crystal	space group	system	functional	remark	result
PdPt4	C2/m	-0.5% uniaxial strain along [010]	EAM (force field)	-	energy relative to the unstrained cell 0.241 meV/atom; uniaxial stress, positive in tension -1.004 GPa
rhombohedral Al₄C₃	-	applied [11̄00]–[112̄0] shear of +2.4%	mBJ	doubtful	electron effective mass 0.36 electron masses